Computed values

We ran r²SCAN+U on monoclinic PuRbCl₅ (space group C2/c, no. 15) and found that its mean atomic volume is 34.5 Å3/atom. We ran HSE06 on monoclinic Ru₂Fe₂Sr₈O₁₃ (space group C2/m, no. 12) and found that its calculated lowest direct bandgap is 2.17 eV. When monoclinic Ni₈VB₂ (space group C2/m, no. 12) is calculated with r2SCAN, the ρλ along the worst axis is 16.6 ×10⁻¹⁶ Ω m². When monoclinic Sn₅NaBr₁₂ (space group C2/m, no. 12) is calculated with r²SCAN+rVV10, the calculated band gap Eg is 0.00 eV.